Calculated properties

Ba₃ZnRu₂O₉ [P3̄m1] by DFT (r2SCAN) => bulk modulus B 150 GPa
TiFe₄Pt [F4̄3m] by DFT (r2SCAN) => magnetization 1.40 T, spin polarization of the density of states at the Fermi level -74 %
GaVBr₄ [C2/m] by r2SCAN+U+rVV10 shifted to the HSE06 gap => refractive index (589 nm, 41° from c) 2.29, refractive index at 589 nm for light polarized along b 2.46, real part of the refractive index at 589 nm with the electric field 24° off the a axis 2.80
TbNi4Si [Cmmm] by DFT (r2SCAN) => C44 62.6 GPa, C55 92.6 GPa, C66 64.7 GPa